Calculated properties

| crystal | space group | case | functional | remark | result |
|---|---|---|---|---|---|
| monoclinic HfO2 | P21/c | In on Hf's site next to Zr on Hf's site, charge 0, spin 1/2, about C1 symmetry, nucleus: O with 2 Hf at 2.03 to 2.08 Å and 1 In at 2.09 Å, 2.72 Å from the atom with the most spin | DD-PBE0 on HSE06 geometries | - | isotropic ¹⁷O hyperfine constant A_iso -6.27 MHz; axial component of the ¹⁷O hyperfine tensor, (A∥ − A_iso)/2 -5.44 MHz; ¹⁷O quadrupole coupling constant -2.56 MHz; integrated spin magnetization in the atom's Voronoi volume 0.030 electrons |
| theta-Al₂O₃ | - | Ga_Al–Hᵢ complex, charge 0, spin 1/2, on the Al site with 4 O at a mean 1.77 Å, about C1 symmetry, nucleus: O with 1 H at 1.49 Å and 3 Al at 1.79 to 1.93 Å, 1.49 Å from the atom with the most spin | r2SCAN on HSE06 geometries | this charge is never the stable one; in a test radical the isotropic part was over 25% off the all-electron value | isotropic ¹⁷O hyperfine constant A_iso -152 MHz; axial component of the ¹⁷O hyperfine tensor, (A∥ − A_iso)/2 -32.5 MHz |